{"formula": "Al6NP4As", "sg": "Pm", "case": "neutral P vacancy (site 1 of 4), 24-atom cell, from the pure elements", "xc": "DFT-HSE06", "remark": "doubtful: it includes the strain energy of another functional's geometry", "E_form [eV]": 3.5}